DFT results

formula  space group  system  method  average DOS within approximately ±0.2 eV of the Fermi level [states/eV per atom]  mean magnitude of the group velocity on the Fermi surface [10⁵ m/s]  spin polarization near the Fermi level [%]  highest spin magnetic moment among all atomic sites [μB]
PdCo2  P-3m1  uniaxial strain ∥ [0001]: +1.5%  DFT (LDA)  0.918  3.610  -59.53  1.782